HfO₄Zr (space group Pc), V_Hf-Hᵢ associate, polar orthorhombic phase, Hf and Zr in alternate (001) planes, charge -3, atom: Zr with 7 O at 1.94 to 2.28 Å, 3.4 Å from the defect
functional: r²SCAN ΔSCF
remark: such values missed their lab check, which had only other elements
Zr 3d core-electron binding energy shift (ΔCEBE) relative to the pristine lattice: -0.73 eV
initial-state term of ΔE_B(Zr 3d) (defective minus perfect crystal): -0.72 eV
screening contribution to the Zr 3d binding-energy shift with respect to the pristine crystal: -0.01 eV

orthorhombic Hf0.5Zr0.5O2(100) on amorphous SiO2, Zr atom (bonded to 6 O at 2.00 to 2.73 Å; 1.8 Å from the defect's centre; 1.3 Å into the orthorhombic Hf0.5Zr0.5O2 from the interface) at an O vacancy (charge 0; 0.4 Å into the orthorhombic Hf0.5Zr0.5O2 from the interface) in a stack
functional: HSE06 ΔSCF
remark: atoms' shifts narrowly missed their lab check; one small model of the interface; the alloy is an ordered stand-in
core-level Zr 3d binding-energy shift (relative to the mean line inside the orthorhombic Hf0.5Zr0.5O2 without the defect): -1.88 eV

baddeleyite (O₂Zr), C_O-Hᵢ associate, charge +1, on the O site with 3 Zr at 2.05 to 2.16 Å, atom: Zr with 6 O at 2.08 to 2.23 Å and 1 C at 2.20 Å, 2.2 Å from the defect
functional: HSE06 ΔSCF on r²SCAN geometries
remark: such values missed their lab check, which had only other elements
Zr 3d core-electron binding energy shift (ΔCEBE) relative to the pristine lattice: -0.68 eV